DFT results

With r2SCAN on r2SCAN+rVV10 geometries, we obtain for intact adsorbed RuCpEt(CO)2 on Mo(110) (clean surface) (adsorbed at an areal density of 0.89/nm²) a work function with the adsorbate present of 3.72 eV.
Calculations on intact adsorbed SiH3(NiPr2) on Ru(0001) (clean surface) (adsorbed at an areal density of 0.99/nm²) with r2SCAN on r2SCAN+rVV10 geometries (remark: at best metastable, as a reacted form is lower) yield a work function with the adsorbate present of 4.21 eV.
With r2SCAN on r2SCAN+rVV10 geometries, we obtain for intact adsorbed RuO4 on fully oxygen-covered TiN(111), with the O adatoms extending the N sublattice and a third of them carrying H (adsorbed at an areal density of 1.08/nm²) (remark: an idealized termination; partly dissociated, with a bond stretched by over 18%; a bond of the surface opens) a work function with the adsorbate present of 4.97 eV.
With r2SCAN on r2SCAN+rVV10 geometries, we obtain for intact adsorbed SnCl4 on bare NiAl (110) substrate (adsorbed at an areal density of 1.08/nm²) (remark: partly dissociated, with a bond stretched by over 18%; at best metastable, as a reacted form is lower) a work function with the adsorbate present of 5.22 eV.
Calculations on intact adsorbed AlMe2Cl on bare (001) surface of C54-TiSi₂ (adsorbed at an areal density of 0.64/nm²) with r2SCAN on r2SCAN+rVV10 geometries (remark: the thin slab distorts; the surface is metastable, as it has a lower form; at best metastable, as a reacted form is lower) yield a work function with the adsorbate present of 3.88 eV.
With r2SCAN on r2SCAN+rVV10 geometries, we obtain for reacted SiH3(NiPr2) (split into C6H16NSi (on Co and Si) and H (on Co and Si)) on bare CoSi2(111), ending in a Si-Co-Si trilayer (coverage 0.91 per nm²) (remark: other products may be lower) a work function with the adsorbate present of 4.09 eV.
With r2SCAN on r2SCAN+rVV10 geometries, we obtain for intact adsorbed SiHCl3 on bare RuAl (110) substrate (adsorbed at an areal density of 1.00/nm²) (remark: at best metastable, as a reacted form is lower) a work function with the adsorbate present of 4.17 eV.
Calculations on reacted HBr (split into Br (on W) and H (on W)) on W(110) (clean surface) (adsorbed at an areal density of 0.88/nm²) with r2SCAN on r2SCAN+rVV10 geometries (remark: other products may be lower) yield a work function with the adsorbate present of 4.69 eV.
Calculations on reacted AlHMe2 (split into C2H6Al (on Rh) and H (on Rh)) on bare Rh(111) (coverage 1.01 per nm²) with r2SCAN on r2SCAN+rVV10 geometries (remark: other products may be lower) yield a work function with the adsorbate present of 4.71 eV.
With r2SCAN on r2SCAN+rVV10 geometries, we obtain for reacted B2H6 (split into B2H4 (on Ir and O) and 2 × H (on Ir)) on Ir(111) with one fcc-bound O atom per four top-layer Ir atoms (2×2 periodicity) (adsorbed at an areal density of 0.98/nm²) (remark: other products may be lower) a work function with the adsorbate present of 6.01 eV.
Calculations on reacted Cl2 (split into 2 × Cl (on Cu)) on bare Cu(111) (coverage 1.14 per nm²) with r2SCAN on r2SCAN+rVV10 geometries (remark: other products may be lower) yield a work function with the adsorbate present of 5.04 eV.
Calculations on intact adsorbed MoO2Cl2 on bare NiSi(010), in the setting Pnma, whose b is the shortest axis (coverage 0.89 per nm²) with r2SCAN on r2SCAN+rVV10 geometries (remark: the thin slab distorts; the surface is metastable, as it has a lower form) yield a work function with the adsorbate present of 5.00 eV.